4H-SiC (P63mc), Cl on C's site next to Sc on Si's site, 4H polytype, charge +1, spin 1/2, on the quasi-cubic site of C and the quasi-cubic site of Si, about Cs symmetry, nucleus: C with 4 Si at 1.87 to 1.89 Å, 3.1 Å from the atom with the most spin by HSE06 → isotropic HFCC for ¹³C 29.6 MHz, dipolar part of the ¹³C hyperfine interaction, (A∥ − A_iso)/2 1.50 MHz, spin density integrated over the atom's Voronoi cell 0.028 electrons, PAW-sphere s spin population of the atom 0.004 electrons, net p-electron spin within the atom's projector augmented-wave sphere 0.005 electrons
cubic diamond (C), substitutional Zr atom, charge -1, spin 1/2, about D2d symmetry, nucleus: C with 3 C at 1.48 to 1.49 Å and 1 Zr at 1.93 Å, 1.93 Å from the atom with the most spin, mean of 4 alike by PBEsol on HSE06 geometries → isotropic HFCC for ¹³C -6.49 MHz, dipolar part of the ¹³C hyperfine interaction, (A∥ − A_iso)/2 -0.50 MHz, spin density integrated over the atom's Voronoi cell 0.023 electrons